HfScZr3 (Cm), (001) biaxial strain, ε∥ = +2.4%, ε⊥ = 0 by PBEsol → lowest optical phonon at the zone centre (negative if imaginary) 85.34 cm⁻¹
α′-Ag3In, +1% [111] uniaxial strain, lateral dimensions fixed by r2SCAN → lowest optical phonon at the zone centre (negative if imaginary) 86.12 cm⁻¹
indium monobismuthide (InBi) (P4/nmm) by PET-OMat-S (machine-learned potential) → lowest optical phonon at the zone centre (negative if imaginary) 31.34 cm⁻¹
BMgN2Na (I-4m2) by PBEsol → lowest optical phonon at the zone centre (negative if imaginary) 168.3 cm⁻¹, mean electronic relative permittivity 3.081, long-wavelength refractive index (mean over directions) 1.755, birefringence (extraordinary less ordinary index) 0.233